1. Ba4InTe5 (No. 79): r2SCAN+rVV10 hole eff. mass (ab plane) 2.5 m₀, hole effective mass along c 3.5 m₀
2. Ti2Mn2Ir2GaGe (No. 115): DFT (r2SCAN) heat of formation -0.56 eV/atom
3. K2PbPaS4 (P2/m): r2SCAN+rVV10 volume 27.6 Å³/atom
4. Y2Ni2Ga (Immm): DFT (r2SCAN) average Bader charge of Y 1.53 e, average Bader charge of Ni -1.11 e, average Bader charge of Ga -0.83 e